Simulation summary

r2SCAN gives an O atom (bonded to 1 In, 1 Ga and 2 Zn; 2.79 Å from the defect) at an O vacancy holding one H (charge +1; as H on metal; the missing O was bonded to 1 In and 2 Ga; nearest metals Ga at 1.9 Å, Ga at 2.1 Å, In at 2.3 Å, Zn at 2.8 Å and Zn at 3.1 Å) in amorphous InGaZnO4 (remark: not checked against measurements; a learned potential made the glass; includes a lasting rearrangement of the glass; without the cell's charged background, about 0.2 eV higher per unit of positive charge; with the core hole its sign may differ) an initial-state O 1s binding-energy shift (relative to its element's mean in the defect-free film) of 0.25 eV and an initial-state O 1s binding-energy shift (relative to the same atom without the defect) of -0.13 eV.
r2SCAN predicts that an O atom (bonded to 1 In and 3 Zn; 3.29 Å from the defect) at an O vacancy holding two H (charge +2; as one H on metal and a hydroxyl; the missing O was bonded to 1 In, 1 Ga and 1 Zn; nearest metals Ga at 2.1 Å, Zn at 2.5 Å, In at 2.7 Å, Zn at 3.3 Å and Ga at 3.5 Å) in amorphous phase of In-Ga-Zn-O with 1:3:6 cation stoichiometry (remark: not checked against measurements; a learned potential made the glass; without the cell's charged background, about 0.2 eV higher per unit of positive charge; with the core hole its sign may differ) has an initial-state O 1s binding-energy shift (relative to its element's mean in the defect-free film) of 0.35 eV and an initial-state O 1s binding-energy shift (relative to the same atom without the defect) of 0.40 eV.
r2SCAN gives an O atom (bonded to 2 In and 1 Ga; 2.81 Å from the defect) at an O vacancy holding two H (charge +2; as one H on metal and a hydroxyl; the missing O was bonded to 2 In, 1 Ga and 1 Zn; nearest metals In at 2.1 Å, Zn at 2.2 Å, In at 2.2 Å, Ga at 2.4 Å and Ga at 3.7 Å) in amorphous phase of In-Ga-Zn-O with 10:1:1 cation stoichiometry (remark: not checked against measurements; a learned potential made the glass; without the cell's charged background, about 0.2 eV higher per unit of positive charge; with the core hole its sign may differ) an initial-state O 1s binding-energy shift (relative to its element's mean in the defect-free film) of 0.42 eV and an initial-state O 1s binding-energy shift (relative to the same atom without the defect) of 0.43 eV.
r2SCAN gives an O atom (bonded to 1 In, 2 Ga and 1 Zn; 3.45 Å from the defect) at interstitial H (charge +1; as a hydroxyl; nearest metals Ga at 2.5 Å, Zn at 2.6 Å, Zn at 2.6 Å, Ga at 2.7 Å and In at 2.7 Å) in amorphous phase of In-Ga-Zn-O with 1:1:2 cation stoichiometry (remark: not checked against measurements; a learned potential made the glass; without the cell's charged background, about 0.2 eV higher per unit of positive charge; with the core hole its sign may differ) an initial-state O 1s binding-energy shift (relative to its element's mean in the defect-free film) of 0.35 eV and an initial-state O 1s binding-energy shift (relative to the same atom without the defect) of 0.02 eV.